| compound | space group | system | theory | net magnetization [μB/atom] |
|---|---|---|---|---|
| orthorhombic intermetallic Fe<sub>3</sub>Co<sub>4</sub>PtPd<sub>4</sub> | Pmm2 | using the Fe<sub>3</sub>Co<sub>4</sub>PtNi<sub>4</sub> cell parameters | vdW-DF-C09 | 1.35 |
| tetragonal CrH<sub>2</sub> (chromium(II) hydride) | I4/mmm | - | PBE | 0.00 |